Calculated properties

- BaBi₂MgSr in Cmc2₁, no. 36, temperature: 600 K: r2SCAN+rVV10 κ_ph ∥ a 1.0 W/(m·K), lattice thermal conductivity along the b axis 0.66 W/(m·K), phonon thermal conductivity parallel to c 0.56 W/(m·K)
- Ba₂Se₃Zn in Pnma, no. 62, temperature: 600 K: r2SCAN+rVV10 lattice thermal conductivity κ_L 0.83 W/(m·K), lattice thermal conductivity κ_l in the absence of isotopic disorder 0.84 W/(m·K), lattice thermal conductivity of a polycrystal with 100 nm grains 0.74 W/(m·K), thermal diffusivity α (lattice only) 0.59 mm²/s, volumetric specific heat at constant volume 1.40 MJ/(m³ K), anharmonic linewidth/frequency (heat-capacity-weighted, %) 4.2